Computed values

Calculations on Mg at an interstitial site in BeZnGe₂As₄ [I4̄2m] with a hydrogen-like model (on r2SCAN's band mass) (remark: a hydrogen-like estimate) yield a donor CTL below the CB minimum of 0.01 eV and an ionization energy of the deepest defect level, measured from the nearer band edge of 0.04 eV.
Calculations on interstitial Ag in Ga7AlO12 [P-1] with a hydrogen-like model (on r2SCAN's band mass) (remark: a hydrogen-like estimate) yield a donor CTL below the CB minimum of 0.04 eV.
With r2SCAN+rVV10, against HSE06's band edges, we obtain for Th at the Bi position in bismuth disulfide [C2/m] a donor CTL below the CB minimum of 0.02 eV and an ionization energy of the deepest defect level, measured from the nearer band edge of 0.02 eV.
Calculations on interstitial As in Mg4Se3S [R3m] with r2SCAN+rVV10, against HSE06's band edges yield a donor CTL below the CB minimum of 2.26 eV, an acceptor transition level relative to the valence band maximum of 2.44 eV and an ionization energy of the deepest defect level, measured from the nearer band edge of 1.43 eV.